Calculated properties

[r2SCAN] Hf2 Ni1 Si4 Zr1 (Pm, monoclinic), +2% uniaxial strain along [010]: density of states within about 0.2 eV of the Fermi level = 0.450 states/eV per atom, energy relative to the unstrained cell = 2.692 meV/atom, uniaxial stress, positive in tension = 2.786 GPa
[PBEsol] Fe1 Hf2 K1 O6 (Amm2, orthorhombic) (remark: not the ground state; doubtful): hole mass (harmonic mean over directions) = 1.939 m_e
[r2SCAN] Hf2 O9 Pb3 Sn1 (Pm, monoclinic): volume = 14 Å³/atom
[LAK] Ga3 La1 Pd2 (P6/mmm, hexagonal): density of states within about 0.2 eV of the Fermi level = 0.375 states/eV per atom
[BLYP] Ge1 O6 Si2 (C222, orthorhombic), on the lattice of SnSi2O6: calculated smallest direct gap = 3.230 eV
[MACE-MPA-0 (machine-learned potential)] Si2N2O (Cmc21), -2% biaxial strain in the (001) plane: energy relative to the unstrained cell = 9.165 meV/atom, mean in-plane stress, positive in tension = -5.719 GPa
[PBEsol] Al1 In1 O3 (R3m, rhombohedral): lowest optical phonon at the zone centre (negative if imaginary) = 179.8 cm⁻¹, mean electronic relative permittivity = 4.011, long-wavelength refractive index (mean over directions) = 2.003, birefringence (extraordinary less ordinary index) = -0.068
[LDA (VWN)] GdPtBi (P42/mmc): calculated band gap = 0.0 eV